First-principles data

## double perovskite Ba2LuNbO6
r2SCAN, of the electrons alone, at long wavelengths results
index of refraction: 2.132
Δn: 0.000